DFT results

According to PET-OMat-S (machine-learned potential), Hf2TiVO8 in Pm has a bulk modulus K of 90 GPa. According to DFT-r2SCAN, Sn3SeTe2 in C2/m (-0.8% uniaxial strain along [010]) has a cell parameter a of 7.668 Å, a lattice parameter b of 13.18 Å, a lattice parameter c of 7.671 Å, a D_calc of 6.266 g/cm³, an average nearest-neighbor distance ⟨d_NN⟩ of 3.071 Å and a min. Sn–1NN distance of 3.031 Å.